r2SCAN ΔSCF run on amorphous Al2O3 between TiN(001) electrodes with 5.2 more O per nm², O atom (bonded to 1 Ti at 1.70 Å and 1 Al at 1.84 Å with an angle of 172°; 1.9 Å into the amorphous Al2O3 from the electrode's outer plane) in a stack (remark: atoms' shifts narrowly missed their lab check; one small model of the interface; the stack has a lower, rebuilt form; the oxide's binding energies are probably too high) finished: O 1s CEBE (zero at EF, scale calibrated to one measured line) = 529.34 eV